First-principles data

Crystal  Symmetry  Theory  Mass density [g/cc]  Energy above the convex hull of competing phases [meV per atom]  Cohesive energy per atom [eV per atom]
TlScSe2  R-3m  r2SCAN+rVV10  6.59  -63  4.45